Computed values

With LDA on r2SCAN+rVV10 geometries, we obtain for the Ta_Hf–N_O dopant pair at the 180° (010) domain wall of polar Pca2₁ HfO₂ (no sign change of the tetragonal X2⁻ mode, polar layers in register, net charge 0, defect at fractional positions (0, 0, 0) and (0.25, -0.25, 0.25) of the nonpolar parent, O site with CN = 3, wall area 53 Å² per defect, wall migration by the shift-inside path (O stays in its cation tetrahedron)) (remark: not checked against measurements; may be far too low, as this method favours a form midway through the step) a barrier for the same area of wall without the defect of 0.191 eV.